Ruddlesden-Popper Sr4Ti3O10 with 2 Ca for Sr in 2 formula units, lowest arrangement found, stress-free, space group Pc; PBEsol (remark: not checked against measurements; the Ruddlesden-Popper cell can't hold tilts that may lower it); lowest optical phonon frequency ω(Γ) for the 34-atom cell with no LO-TO correction: 55 1/cm; maximum optical phonon frequency at Γ (34-atom cell, LO–TO splitting neglected): 811 1/cm
Ruddlesden-Popper-type Ca<sub>4</sub>Zr<sub>3</sub>O<sub>10</sub>, biaxially strained (001) film, ε = -2%, space group P21/c; PBEsol (remark: not checked against measurements; the Ruddlesden-Popper cell can't hold tilts that may lower it); lowest optical phonon frequency ω(Γ) for the 34-atom cell with no LO-TO correction: 66 1/cm; maximum optical phonon frequency at Γ (34-atom cell, LO–TO splitting neglected): 783 1/cm
BaZrO<sub>3</sub> (perovskite, 8 f.u.) with Na-for-Ba substitution (×2) and O vacancy (×1), lowest-energy atomic arrangement found, Pmm2 after optimization at zero stress; PBEsol (remark: not checked against measurements); lowest optical phonon frequency ω(Γ) for the 39-atom cell with no LO-TO correction: 31 1/cm; maximum optical phonon frequency at Γ (39-atom cell, LO–TO splitting neglected): 854 1/cm